DFT results

Si(100)-(2×1), with one Cl on each dimer atom, surface Cl atom (bonded to C of the adsorbate; 0.7 Å below the adsorbate-free surface's top heavy atom) beside reacted 3-hexyne (turned into C6H10Cl (with Cl from the slab, on Si)), coverage 0.85 per nm² by r2SCAN+rVV10 (remark: other products may be lower) => length of the Cl-C bond to the adsorbed species 1.76 angstrom
gaseous chloromethane (CH3Cl), Cl atom (bonded to C), isolated, in vacuum by r2SCAN+rVV10 => Cl–C bond length 1.78 angstrom